Simulation summary

Compound, Space group, Functional, Remark, Formation enthalpy [eV atom⁻¹]
W₂ZrN₃, #164, SCAN, doubtful: it includes the strain energy of another functional's geometry, -0.5